Computed values

1. Pd-substituted Al3Ti(110) (Al-terminated, one Al → Pd, site depth 1.1 Å): rev-vdW-DF2 (remark: this method missed its lab check on pure metals) reaction energy ΔE for host + Pd(s) → Pd-substituted host + Al(s) -0.15 eV, segregation energy relative to the equivalent site 4.0 Å below the surface (negative if this site is favored) -0.67 eV
2. ordered Ga0.5Al0.5Sb in #115, Rh-for-Ga substitution (RhGa), ordered alloy, under the most favorable growth conditions for the defect, Δμ_Rh = -1.83 eV and Δμ_Ga = -0.41 eV relative to the elemental phases: r2SCAN+rVV10 with HSE06 band edges (remark: not checked against measurements) formation energy (charge -1, Fermi level at VBM) 3.82 eV, formation energy (charge -2, Fermi level at VBM) 4.92 eV, formation energy (charge -3, Fermi level at VBM) 6.57 eV
3. β-Ga2O3 (010) surface without adsorbates, F atom (in F5W; bonded to W, and to Ga of the surface; F-W 2.06 Å, F-surface Ga 1.90 Å) of reacted WF6 (split into F5W (on Ga and O) and F (on Ga)), θ = 0.73 nm⁻²: r2SCAN+rVV10 (remark: the surface is metastable, as it has a lower form; other products may be lower) height above the topmost non-hydrogen atom of the adsorbate-free surface 1.1 Å
4. reaction Ni(EtCp)2* → Ni(EtCp)* + (EtCp)* on Al-terminated Ni2Al3(10-11): optB88-vdW//rev-vdW-DF2 (remark: the same calculation in rev-vdW-DF2 missed its lab check; DFT didn't follow the whole path; the saddle is mainly another motion than the bond's breaking) forward barrier Ea,fwd, referenced to the adsorbed reactant 0.87 eV, transition-state energy relative to the gas-phase reactant -1.33 eV
5. m-zirconium dioxide, Te-for-O substitution (TeO), charge +1, spin 1/2, on the O site with 3 Zr at a mean 2.09 Å, about C1 symmetry, nucleus: O with 4 Zr at 2.18 to 2.30 Å and 1 O at 2.51 Å, 2.88 Å from the atom with the most spin: r2SCAN on HSE06 geometries (remark: this charge is never the stable one) N↑ − N↓ in the atom's Voronoi cell 0.054 electrons
6. α-cristobalite SiO2(101) with a single-silanol surface concentration of 4.9 × 10¹⁴ cm⁻², reaction O-SiHCl2* + N2O → O-SiCl2(OH)* + N2 (oxidant's insertion; following O-H* + SiHCl3 → O-SiHCl2* + HCl; the grafted Si is bonded to one O of the surface), cell area 1.63 nm²: transition-state theory on r2SCAN+rVV10 (remark: not checked against measurements) log10 of the gas-surface reaction rate per available site (s⁻¹) at a reactant partial pressure of 1 Torr and 100 °C -20.4, log10 of the gas-surface reaction rate per available site (s⁻¹) at a reactant partial pressure of 1 Torr and 200 °C -15.4, log10 of the gas-surface reaction rate per available site (s⁻¹) at a reactant partial pressure of 1 Torr and 300 °C -12.1, log10 of the gas-surface reaction rate per available site (s⁻¹) at a reactant partial pressure of 1 Torr and 400 °C -9.8, log_10 k(100 °C) for barrier crossing by the adsorbed reactant (k in s⁻¹) -14.3, log_10 k(200 °C) for barrier crossing by the adsorbed reactant (k in s⁻¹) -8.6
7. dissociative attachment Mg(OH)(CH3C(NCH3)2) + e⁻ → Mg(OH)⁻ + CH3C(NCH3)2 in the gas phase, Me-amd: N,N'-dimethylacetamidinato: B2GP-PLYP-D3(BJ)//ωB97X-D3(BJ) (remark: not checked against measurements) thermodynamic energy threshold E_thr at 0 K 3.38 eV
8. bare Si(111), with adatoms and rest atoms (2×2), C atom (bonded to 2 C and N) of intact adsorbed aniline, θ = 0.65 nm⁻²: r2SCAN ΔSCF on r2SCAN+rVV10 geometries (remark: not checked against measurements; the real surface's full reconstruction is left out) C 1s core-level shift relative to C bonded to N and 2 C in gas-phase aniline -1.23 eV, initial-state part of the C 1s shift (relative to C bonded to N and 2 C in gaseous aniline) 0.79 eV, final-state (screening) part of the C 1s shift (relative to C bonded to N and 2 C in gaseous aniline) -2.02 eV
9. non-crystalline GeO2, reaction Ge-O + HCl → Ge-Cl + H-O of one molecule with one Ge-O bond, before reaction, molecule adjacent to a single bond of length 1.75 Å selected for low TS energy, target Ge bound to 4 O, departing O bound to 2 Ge with a bond angle of 128°: r2SCAN+rVV10 (remark: a learned potential made the glass) partial charge of the attacked germanium from Bader analysis 2.51 e, partial charge (Bader) on the leaving O -1.24 e, atoms-in-molecules (AIM) net charge of the molecule's chlorine -0.36 e, q_Bader(transferred H) 0.35 e
10. one Ag atom filling a single Ti vacancy 0.8 Å beneath the Si/Ti-terminated (210) facet of TiSi, lattice constants b < c < a: BEEF-vdW on rescaled rev-vdW-DF2 geometries (remark: the same calculation in rev-vdW-DF2 missed its lab check on pure metals) reaction energy ΔE for host + Ag(s) → Ag-substituted host + Ti(s) 2.10 eV, segregation energy relative to the equivalent site 5.1 Å below the surface (negative if this site is favored) -1.29 eV
11. polar o-Hf0.5Zr0.5O2 with 6.25% of the cations replaced by Lu and 1.56% of the O sites left vacant as compensation, (001)-oriented film at -2% epitaxial strain, biaxial, one Hf15Zr15Lu2O63 special quasirandom structure, uniform switching through the t-phase: r2SCAN (remark: the same calculation in r2SCAN+rVV10 missed its lab check; real films switch at far lower fields) forward intrinsic coercive field (maximum-slope estimate from the switching path) 10.9 MV/cm, homogeneous-switching coercive field from the path's steepest slope, backward 9.1 MV/cm
12. hydroxylated α-Al2O3(0001), with 15.3 bridging OH per nm², reaction O-AlMe(OiPr)* + OH → O-Al(OH)(OiPr)* + Me (ligand's substitution by a radical; following O-H* + AlMe2(OiPr) → O-AlMe(OiPr)* + CH4; the grafted Al is bonded to one O and one OH of the surface), 1.37 nm² cell: HSE06-D3(BJ)//r2SCAN+rVV10 (remark: not checked against measurements; no saddle was found) overall energy barrier including desorption (largest rise from any state to a later one) 0.30 eV
13. Si-Si bond oxidation by H2SO5 in water (silicon cluster model SiH2F-SiH3), +3 explicit H2O, [etchant] = 1 mol/L, preassociated, alternative to the lowest path, single-step oxidation: PBE0-D3(BJ)/SMD//B3LYP-D4 (remark: this method missed its lab check) maximum Gibbs energy rise from the reactants or any minimum to a later transition state at 25 °C 81.0 kJ mol⁻¹
14. bare wurtzite ZnO(10-10), reaction Zn(dmae)* + Hdmae(g) → Zn(dmae)2* + H* (on O) (dmae = 2-dimethylaminoethoxide) at a top Zn atom (originally bonded to 3 O), 1.34 nm² cell: rev-vdW-DF2//r2SCAN+rVV10 (remark: not checked against measurements; crowded by its periodic images) ΔE of ligand uptake -2.01 eV
15. the reaction Co(acac)3* → Co(CH3C(O)CHC(CH2)O)(acac)2* + H* on Co/Si-terminated CoSi(100) precovered with 20.5 Co per nm², 1.56 nm² cell, acac: acetylacetonate: harmonic transition-state theory on r2SCAN+rVV10//rev-vdW-DF2 (remark: the same calculation in rev-vdW-DF2 missed its lab check on clean surfaces' barriers; the energy of spin polarization is rev-vdW-DF2's; the slab's lower magnetic state isn't used; may be too fast, as any rise to the separated fragments isn't counted) log10 of the forward rate constant in s⁻¹ at 200 °C 12.8, log10 of the forward rate constant in s⁻¹ at 300 °C 12.9, log10 of the forward rate constant in s⁻¹ at 400 °C 12.9, log10 of the reactive sticking probability at 300 °C 0.0
16. HfZrO4 in Pc, Cr on Hf's site, polar orthorhombic phase, Hf and Zr in alternate (001) planes, charge +1, spin 1/2, about C1 symmetry, nucleus: Zr with 7 O at 2.03 to 2.30 Å, 3.33 Å from the atom with the most spin: DD-PBE0 on HSE06 geometries (remark: hardly checked against measurements for such a metal; may be spin-contaminated; the isotropic part is numerically unsure by about 3 MHz; the isotropic part lacks core polarization) a_iso(⁹¹Zr) -13.2 MHz
17. amorphous In-Ga-Zn oxide (In:Ga:Zn = 2:1:2), In atom (with a share of the trapped electrons; neighbours O at 2.15, 2.18, 2.26, 2.28 and 2.41 Å; nearest metal In at 2.98 Å; 2.29 Å from the defect) at an O vacancy holding one H (charge -1; as H on metal; the missing O was bonded to 3 In and 1 Zn; nearest metals In at 1.8 Å, In at 2.2 Å, Zn at 2.2 Å, In at 2.3 Å and Zn at 3.7 Å): r2SCAN ΔSCF (remark: not checked against measurements; a learned potential made the glass; it may ionize in a larger cell; metals trap two of the electrons, and in HSE06 such forms are almost never as stable as charge +1; without the cell's charged background, about 0.2 eV higher per unit of positive charge) EB(In 3d) − ⟨EB(In 3d, defect-free film)⟩ -0.27 eV
18. substitutional fluorine impurity (F_O) in an amorphous oxide of In and Zn in the atomic ratio 1:3, mean of the values at the individual sites: HISS (remark: a learned potential made the glass; not checked against measurements; a lower hop is often missed; one hop doesn't show how mobile it is) lowest Em for one F hop, q = +1 1.71 eV
19. hafnium diboride in #191, C bound to the Hf vacancy, C coordinated by 3 B, host B off-site, including the vacancy formation energy, C supplied by CH4 with H2 given off, μ_Hf of elemental Hf: r2SCAN (remark: not checked against measurements) solution energy without ZPE correction 10.16 eV, zero-point-corrected energy of solution ΔE_sol 9.60 eV
20. CH3CH(CH3)OH* → CH3CH(CH3)O* + H* on Mo(110) precovered with 4.5 N(CH3)2/nm², supercell area of 1.12 nm²: harmonic transition-state theory on RPBE//rev-vdW-DF2 (remark: the layer rearranges into a higher form than its reference, and a lower one may exist; may be too fast, as any rise to the separated fragments isn't counted; the reactant is unbound in this method, so this means little) log10 of the forward rate constant in s⁻¹ at 200 °C -5.1, log10 of the forward rate constant in s⁻¹ at 300 °C -2.3, log10 of the forward rate constant in s⁻¹ at 400 °C -0.4
21. Sr-doped antipolar orthorhombic Pbca Hf0.5Zr0.5O2 with 6.25% Sr on the cation sites and 3.12% charge-compensating O vacancies on the O sites, in-plane lattice fixed to the polar phase's (001) plane at 0% biaxial strain, most stable orientation of this phase, one Hf15Zr15Sr2O62 special quasirandom structure: r2SCAN+rVV10 effective number of nearest neighbors of O 3.3, average first-shell bond length of O 2.137 Å
22. elementary step Ru(acac)2(CO)2(ads) → Ru(CH3C(O)CHC(CH2)O)(acac)(CO)2(ads) + H(ads) on NH-precovered Ru(0001) (5.7 NH/nm²), 1.59 nm² cell, acac: acetylacetonate: optB88-vdW//rev-vdW-DF2 (remark: the same calculation in rev-vdW-DF2 missed its lab check on clean surfaces' barriers) forward barrier Ea,fwd, referenced to the adsorbed reactant 0.27 eV, transition-state energy relative to that on the clean surface, both referenced to the gas phase 0.66 eV
23. thermal ALD of TiSi2 on Si/Ti-terminated C54-TiSi2(131) (axes a < b < c) from Ti(CH3)2Cp2, then SiH3Cl, doses: 10 Pa for 2 s then 100 Pa for 10 s, with 5 s purges: a mean-field microkinetic model on optB88-vdW//rev-vdW-DF2 (worse than guessing on published processes) (remark: this model missed its lab check; the model has no sink for the precursor's carbon, so any that stays limits growth; saturation is unsure, as dense layers rebuild the surface; no growth of TiSi2, with solid SiC favoured; that may be false, as this functional puts deposition too far uphill) net Si growth per cycle at 400 °C 0.00 atoms/nm², net Ti growth per cycle at 400 °C 0.00 atoms/nm²
24. β-Si3N4(0001) (NH2: 6.0 nm⁻², NH: 6.0 nm⁻²), band of the free N-H stretch of hydrogen-bonded NH2 bonded to Si (one mode per cell) at the reacting site before the step N-HfCl(NH2)2* + NH3 → N-Hf(NH2)3* + HCl (earlier: HfCl4 binds at N-H and loses Cl as HCl, then NH3 replaces the grafted group's Cl with NH2, releasing HCl (twice)), 1.5 nm² surface cell: PBEsol (remark: not checked against measurements) IR intensity per cell with the field normal to the surface 1.7 km/mol